Computed values

r2SCAN predicts that V6PtAl5 (Immm) has a DOS at EF of 0.35 per eV per atom.

r2SCAN gives orthorhombic AgAu5Sc6 (Cmmm, No. 65) an ε1 at 633 nm of -3.2 and an imaginary part of the relative permittivity at 633 nm of 6.1.

r2SCAN gives tetragonal AlPd5Zn2 (I4/mmm, No. 139) a calculated bandgap of 0.00 eV.

r2SCAN gives monoclinic GeO6Te2 (P2_1/c, No. 14) a NN Ge–O separation of 1.88 angstrom and a NN Te–O separation of 1.88 angstrom.

HSE06 predicts that tetragonal Ge4MnSe5 (I4, No. 79) has a calculated minimum direct energy gap of 1.17 eV.

r2SCAN gives cubic InPdTi6 (Pm-3, No. 200) a Ti 3d contribution to N(EF) in states per eV per Ti atom of 1.19, a Pd 4d contribution to N(EF) in states per eV per Pd atom of 0.15, an In 5s contribution to N(EF) in states per eV per In atom of 0.029 and an In 5p contribution to N(EF) in states per eV per In atom of 0.20.

r2SCAN predicts that Hf4GeSb7 (Pm) has an elastic tensor component C46 of -3.3 GPa.

r2SCAN predicts that tetragonal HfNPdTi2 (P4/mmm, No. 123) has a spectral reflectance R(λ) at 450 nm of 51 %, a spectral reflectance R(λ) at 550 nm of 48 %, a spectral reflectance R(λ) at 633 nm of 49 % and a spectral reflectance R(λ) at 650 nm of 50 %.

r2SCAN gives orthorhombic Nb5Zn (Cmmm, No. 65) an absorption cross section per particle volume (C_abs/V) for a small sphere immersed in water, 400 to 700 nm of 12 μm²/μm³ and an absorption cross section per particle volume (C_abs/V) for a small sphere immersed in water, 700 to 1350 nm of 3.5 μm²/μm³.

r²SCAN+rVV10 predicts that hexagonal I3P (P6_3, No. 173) has an E_form of -0.05 eV per atom. Experiment gives I3P (P63) a formation enthalpy of -46 kJ/mol (hexagonal, 298 K).

r2SCAN gives La3In2Ga (P-3m1) a number of 5p electrons per indium atom in filled states of 1.9, a mean energy of the filled indium 5p states measured from the Fermi level of -1.51 eV, a number of 4s electrons per gallium atom in filled states of 1.3, a mean energy of the filled gallium 4s states measured from the Fermi level of -5.82 eV, a number of 4p electrons per gallium atom in filled states of 2.0 and a mean energy of the filled gallium 4p states measured from the Fermi level of -1.34 eV.

r²SCAN+U predicts that LiCoAlF6 (P42nm) has a calculated bandgap of 4.11 eV.

r2SCAN gives Ca2MgCu4Ga3 (P-4m2) an absolute value of eQV_zz/h at the magnesium nucleus of 1.34 MHz and a highest-frequency Mg NQR line of 0.403 MHz.

r2SCAN predicts that orthorhombic F3Fr2Rb (Immm, No. 71) has a Fr-site Vzz of 6.84 ×10²¹ V/m², a η of the EFG at Fr of 0.25, a Rb-site Vzz of -3.60 ×10²¹ V/m², a η of the EFG at Rb of 0.71, an absolute value of eQV_zz/h at the rubidium nucleus of 11.6 MHz and a highest-frequency Rb NQR line of 6.27 MHz.

r2SCAN predicts that tetragonal MgPt14V (P4/mmm, No. 123) has a modulus of the V atomic spin moment with SO coupling of 1.02 μ_B.

r²SCAN shifted to the HSE06 gap predicts that Ag3Ge5P6 (I-43m) has a coefficient of direct absorption for 589 nm light of 19 per μm and a maximum theoretical PV efficiency for a 0.5-micrometer-thick absorber (direct absorption only) of 28.8 %.

r²SCAN+rVV10 predicts that orthorhombic Cs2MgTe2 (Ibam, No. 72) has a me* (DOS) of 0.26 m_0, an effective density of states in the conduction band at 300 K of 3.3e+18 cm^-3, a gap to the next-higher conduction band of 0.63 eV, a hole eff. mass of 1.4 m_0, a mdh* of 1.4 m_0 and a valence band effective density of states Nv at 300 K of 4.2e+19 cm^-3.

r2SCAN predicts that tetragonal Pt4SiSr4 (P4_2/n, No. 86) has a DOS at EF of 0.42 per eV per atom.

HSE06 gives tetragonal CuK5O2Po (P4/mmm, No. 123) a calculated bandgap of 2.32 eV.

r2SCAN gives tetragonal OSc2YZn (P4/mmm, No. 123) an unscreened Drude plasma energy of 3.00 eV, a lowest plasmon energy of 9.16 eV, a solar absorptivity of the opaque material of 49 %, a fraction of daylight transmitted by a 10-nm-thick film of 24 %, a width of the energy range where the principal components of Re ε differ in sign of 0.00 eV and an interband ε2 averaged over 800–2500 nm of 17.

r2SCAN predicts that tetragonal AgMg3Sn4Sr2 (P-4m2, No. 115) has an absorption cross section per particle volume (C_abs/V) for a small sphere immersed in water, 400 to 700 nm of 13 μm²/μm³ and an absorption cross section per particle volume (C_abs/V) for a small sphere immersed in water, 700 to 1350 nm of 7.9 μm²/μm³.

r2SCAN gives Hf3NbAl2C2 (P3m1) (remark: metallic, and in good metals electrons carry most of the heat) an electronic thermal conductivity LσT at 300 K (Wiedemann–Franz) of 28 W m⁻¹ K⁻¹, a Pugh's ratio B/G of 1.33, a P-wave velocity VP of 5.80 km/s, a transverse wave speed cT of 3.56 km/s, an average sound velocity of 3.93 km/s, a T_Debye of 464 K and a κ_min of 1.1 W m⁻¹ K⁻¹.

r2SCAN gives rhombohedral Ag2Al4Ga (R-3m, No. 166) an absorption cross section per particle volume (C_abs/V) for a small sphere immersed in water, 400 to 700 nm of 6.4 μm²/μm³ and an absorption cross section per particle volume (C_abs/V) for a small sphere immersed in water, 700 to 1350 nm of 1.6 μm²/μm³.

r²SCAN+U predicts that triclinic Al8Fe3Mg9O48Si12 (P1, No. 1) has an average Mg Bader charge of 1.79 e, an average Fe Bader charge of 1.52 e, an average Al Bader charge of 2.61 e, an average Si Bader charge of 3.31 e and an average O Bader charge of -1.69 e.